Al6AsP2Sb3 (P3m1) | DFT-r2SCAN | electron effective mass: 0.26 m_e
I5Li3Tl2 (C2/m) | DFT (LDA) (remark: doubtful: this method may have relaxed the cell to another structure than the given one) | electron effective mass: 0.54 m_e
TiAs2O6ClF (P3) | rVV10 (remark: doubtful: it relaxed to a cell whose proportions differ from the given one's by over 8%) | electron effective mass: 1.96 m_e
S2Sb2Te (R3m) | HSE06+D3(BJ) | electron effective mass: 0.50 m_e